C trapped at a vacancy of Si in ZrSi2 (space group Cmcm) (the lowest of the inequivalent Si sites, C next to 2 Si, including the vacancy's formation, C taken from diamond, removed Si referred to the pure element) was studied in PBEsol on rescaled r2SCAN geometries (remark: not checked against measurements), where its solution energy (without zero-point energy) equals 2.31 eV.
B trapped at a vacancy of N in V2N (space group P-31m) (the lowest of the inequivalent N sites, B next to 6 V, including the vacancy's formation, B taken from B2H6 with release of H2, removed N referred to the pure element) was studied in r2SCAN+rVV10 on rescaled r2SCAN geometries (remark: not checked against measurements), where its solution energy (without zero-point energy) equals 2.37 eV and its solution energy (with zero-point energy from r2SCAN) equals 2.06 eV.
Within r²SCAN, an iron substitutional on nitrogen in ditungsten nitride (W2N) (space group I41/amd) (remark: not checked against measurements; the host's order may not be its lowest; the ideal crystal is unstable in this method) is found to have a solution energy (against bulk Fe and N2) of 5.09 eV.
Within r2SCAN+rVV10 on r2SCAN geometries, an extra Ir atom in amorphous Ta3N5 (charge -1, Fermi level at mid-gap, mean over cells' lowest sites) (remark: not checked against measurements; a learned potential made the glass; charge or spin leaves the guest in some cells) is found to have a solution energy (against bulk Ir) of 1.20 eV and a solution energy (against a free Ir atom) of -6.38 eV.
Within r²SCAN, a manganese substitutional on aluminum in Ni2Al3 (space group P-3m1) (lowest-energy inequivalent site) (remark: not checked against measurements) is found to have a solution energy (against bulk Mn and bulk Al) of 1.05 eV.
A nickel interstitial defect in Nb4N3 (space group I4/mmm) was studied in PBEsol on r2SCAN geometries (remark: not checked against measurements), where its solution energy (against bulk Ni) equals 1.90 eV.
A magnesium substitutional on silicon in pentatitanium trisilicide (Ti5Si3) (space group P63/mcm) was studied in r²SCAN (remark: not checked against measurements), where its solution energy (against bulk Mg and bulk Si) equals 3.62 eV.
interstitial Zn in amorphous SnO2 (q = +2, E_F = E_g/2 above the VBM, average of the lowest-energy sites of all cells) was studied in r²SCAN (remark: not checked against measurements; a learned potential made the glass), where its solution energy (against bulk Zn) equals -3.78 eV and its solution energy (against a free Zn atom) equals -5.25 eV.
An antimony substitutional on tantalum in tantalum heminitride (Ta2N) (space group P-31m) (element-rich limits at μ_i = μ_i(pure element) or where a vacancy formation energy reaches zero, other compounds neglected) was studied in RPBE on r2SCAN geometries (remark: not checked against measurements), where its solution energy (Ta-rich, Sb from bulk Sb) equals 4.25 eV and its solution energy (N-rich, Sb from bulk Sb) equals 3.07 eV.
an added Sn atom in a-SiBCN (8% H) (for q = 0, averaged over cells with only the lowest-energy site of each counted) was studied in PBEsol on r2SCAN geometries (remark: not checked against measurements; the glass is a bond-switching model; the guest binds to a flaw of the glass in some cells; the glass settled further in some cells; this method may prefer other sites), where its solution energy (against bulk Sn) equals 0.17 eV and its solution energy (against a free Sn atom) equals -3.40 eV.
Within PBEsol on rescaled r2SCAN geometries, H trapped at a vacancy of Ti in titanium carbosilicide (Ti3SiC2) (space group P63/mmc) (lowest of the inequivalent Ti sites, H coordinated by 3 Ti, one Si atom relocated from its own site to an Ti site, vacancy formation included, H from H2 gas, removed Ti referenced to the pure element) (remark: not checked against measurements) is found to have a solution energy (without zero-point energy) of 4.12 eV and a solution energy (with zero-point energy from r2SCAN) of 4.19 eV.
interstitial Y in amorphous ZrB2 (relaxed from the largest voids, site-averaged) was studied in r²SCAN (remark: not checked against measurements; a learned potential made the glass; the glass settled further at some sites), where its solution energy (against bulk Y) equals 1.42 eV.